According to DFT-PBEsol, rutile TiO2 with 1 Sn for Ti in 8 formula units ((110) film clamped to the lattice of RuO2, space group Cm, the ideal rutile cell's axes a ≤ b, single domain at 0 K and fixed strain) (remark: the same calculation in r2SCAN+rVV10 missed its lab check; a very soft mode makes the permittivity uncertain normal to the film; functionals disagree on whether it's polar; the cell is polar, so this may be a frozen ferroelectric's response; undoped rutile TiO2 comes out much too soft) has a lowest principal static k-value of 169, an intermediate principal static dielectric constant of 730 and a static relative permittivity ε_r (maximum principal value) of 1060.

At the DFT-PBEsol level, the layered Ruddlesden-Popper perovskite Ba4Zr3O10 (stress-free, space group Cmce, the ideal Ruddlesden-Popper cell's axes a ≤ b, single domain at 0 K and fixed strain) (remark: its symmetry isn't settled) shows a lowest principal static k-value of 30.0, an intermediate principal static dielectric constant of 48.1 and a static relative permittivity ε_r (maximum principal value) of 57.4.

At the DFT-PBEsol level, TiO2:Al,H (rutile, 1 Al_Ti + 1 H_i in 8 f.u.) (fully strained single-domain (110) epilayer on RuO2, lowest-energy configuration sampled, SG P1, axes as in ideal rutile, a ≤ b, at 0 K and constant strain) (remark: the same calculation in r2SCAN+rVV10 missed its lab check; the cell is polar, so this may be a frozen ferroelectric's response; undoped rutile TiO2 comes out much too soft) shows a lowest principal static k-value of 54.5, an intermediate principal static dielectric constant of 117 and a static relative permittivity ε_r (maximum principal value) of 172.

According to DFT (LDA), (La, W) co-doped anatase TiO2 (2 La_Ti + 1 W_Ti in 8 f.u.) (stress-free P1 cell, most stable atomic arrangement found, axes from the ideal anatase lattice (a ≤ b), evaluated for a single domain at 0 K with strain clamped) (remark: the same calculation in r2SCAN+rVV10 missed its lab check; the anatase cell is probably only metastable; the anatase cell is partly reconstructed) has a lowest principal static k-value of 16.0, an intermediate principal static dielectric constant of 28.1 and a static relative permittivity ε_r (maximum principal value) of 41.0.

According to r²SCAN+rVV10 with PBEsol's Born charges and ε∞, rutile TiO2 ((101) film at +1% biaxial strain, space group P1, the ideal rutile cell's axes, single domain at 0 K and fixed strain) (remark: this method missed its lab check; its symmetry isn't settled; undoped rutile TiO2 comes out much too soft) has a lowest principal static k-value of 223, an intermediate principal static dielectric constant of 265 and a static relative permittivity ε_r (maximum principal value) of 550.

At the DFT (LDA) level, perovskite SrTiO3 with 2 Ga for Ti and 1 O vacancy in 8 formula units (lowest arrangement found, stress-free, space group Pmm2, pseudocubic axes a ≤ b ≤ c, single domain at 0 K and fixed strain) (remark: the same calculation in r2SCAN+rVV10 missed its lab check; functionals disagree over twofold along one direction; the cell is polar, so this may be a frozen ferroelectric's response; omits the quantum motion that keeps real SrTiO3 non-polar) shows a lowest principal static k-value of 86.5, an intermediate principal static dielectric constant of 91.6 and a static relative permittivity ε_r (maximum principal value) of 215.

According to DFT-PBEsol, rutile TiO2 ((101) film strained 50% of the way to the lattice of RhO2, space group P21/c, the ideal rutile cell's axes, single domain at 0 K and fixed strain) (remark: the same calculation in r2SCAN+rVV10 missed its lab check; functionals disagree over twofold along one direction; undoped rutile TiO2 comes out much too soft) has a lowest principal static k-value of 266, an intermediate principal static dielectric constant of 338 and a static relative permittivity ε_r (maximum principal value) of 800.

According to DFT-PBEsol, perovskite DyAlO3 (stress-free, space group Pnma, pseudocubic axes a ≤ b ≤ c, single domain at 0 K and fixed strain) has a lowest principal static k-value of 16.0, an intermediate principal static dielectric constant of 16.3 and a static relative permittivity ε_r (maximum principal value) of 17.8.

At the DFT-PBEsol level, rutile-phase TiO2 containing 2 Ga in place of Ti and 1 vacant O site per 8 formula units (lowest-energy configuration found, (110) film under -2% biaxial strain, space group Cm, ideal rutile axes with a ≤ b, single domain at 0 K and constant strain) (remark: the same calculation in r2SCAN+rVV10 missed its lab check; for one orientation of the dopants; the cell is polar, so this may be a frozen ferroelectric's response; undoped rutile TiO2 comes out much too soft) shows a lowest principal static k-value of 36.2, an intermediate principal static dielectric constant of 42.3 and a static relative permittivity ε_r (maximum principal value) of 133.

At the r²SCAN+rVV10 with PBEsol's Born charges and ε∞ level, perovskite-phase SrTiO3 with Mg occupying 1 of the Ti sites and La occupying 2 of the Sr sites in 8 formula units (most favorable arrangement found, cell and ions relaxed, space group P1, pseudo-cubic axes with a ≤ b ≤ c, monodomain fixed-strain response at 0 K) (remark: this method missed its lab check; functionals disagree on how polar it is; the cell is polar, so this may be a frozen ferroelectric's response; omits the quantum motion that keeps real SrTiO3 non-polar) shows a lowest principal static k-value of 109, an intermediate principal static dielectric constant of 191 and a static relative permittivity ε_r (maximum principal value) of 258.

According to r²SCAN+rVV10 with PBEsol's Born charges and ε∞, defective SrTiO3 in the perovskite structure with 1 O vacancy and 1 Ti-site Mg per 8 f.u. (most favorable arrangement found, cell and ions relaxed, space group P1, pseudo-cubic axes with a ≤ b ≤ c, monodomain fixed-strain response at 0 K) (remark: this method missed its lab check; a very soft mode makes the permittivity uncertain along one axis; functionals disagree over twofold along one direction; the cell is polar, so this may be a frozen ferroelectric's response; its symmetry isn't settled; omits the quantum motion that keeps real SrTiO3 non-polar) has a lowest principal static k-value of 189, an intermediate principal static dielectric constant of 228 and a lower bound on the highest principal static permittivity of 340.

According to r²SCAN+rVV10 with PBEsol's Born charges and ε∞, Hf-substituted anatase TiO2 (4 Hf on Ti sites per 8 formula units) (one special quasirandom structure, stress-free, space group P21, ideal anatase axes ordered a ≤ b, monodomain, fixed strain, T = 0 K) (remark: this method missed its lab check; the cell is polar, so this may be a frozen ferroelectric's response) has a lowest principal static k-value of 16.9, an intermediate principal static dielectric constant of 45.4 and a static relative permittivity ε_r (maximum principal value) of 74.7.

At the DFT (LDA) level, rutile-phase TiO2 containing 2 Al in place of Ti and 1 vacant O site per 16 formula units (lowest arrangement found, (101) film strained 50% of the way to the lattice of IrO2, space group Cm, the ideal rutile cell's axes, single domain at 0 K and fixed strain) (remark: the same calculation in r2SCAN+rVV10 missed its lab check; the rutile cell can't hold a distortion that may lower it; functionals give different space groups; for one orientation of the dopants; the cell is polar, so this may be a frozen ferroelectric's response; undoped rutile TiO2 comes out much too soft) shows a lowest principal static k-value of 59.2, an intermediate principal static dielectric constant of 94.8 and a static relative permittivity ε_r (maximum principal value) of 386.

At the DFT (LDA) level, rutile-phase TiO2 containing 1 Zn and 2 Sb in place of Ti atoms per 8 formula units (stress-free orthorhombic cell (Imm2), most stable ordering examined, axes of the rutile prototype with a ≤ b, constant-strain values for one domain at 0 K) (remark: the same calculation in r2SCAN+rVV10 missed its lab check; functionals disagree over twofold along one direction; the cell is polar, so this may be a frozen ferroelectric's response; undoped rutile TiO2 comes out much too soft) shows a lowest principal static k-value of 33.4, an intermediate principal static dielectric constant of 63.6 and a static relative permittivity ε_r (maximum principal value) of 145.

At the DFT-PBEsol level, anatase TiO2 with 1 Ba for Ti and 2 interstitial H in 16 formula units (lowest arrangement found, stress-free, space group C2, the ideal anatase cell's axes a ≤ b, single domain at 0 K and fixed strain) (remark: the same calculation in r2SCAN+rVV10 missed its lab check) shows a lowest principal static k-value of 29.9, an intermediate principal static dielectric constant of 43.9 and a static relative permittivity ε_r (maximum principal value) of 45.9.

According to DFT-PBEsol, a (110)-stacked superlattice of perovskite-structured SrTiO3 and BaZrO3 (2 and 2 cation planes in turn, stress-free, space group P2, pseudocubic axes a ≤ b, single domain at 0 K and fixed strain) (remark: the same calculation in r2SCAN+rVV10 missed its lab check; the cell is polar, so this may be a frozen ferroelectric's response; omits the quantum motion that keeps real SrTiO3 non-polar) has a lowest principal static k-value of 35.6, an intermediate principal static dielectric constant of 66.8 and a static relative permittivity ε_r (maximum principal value) of 116.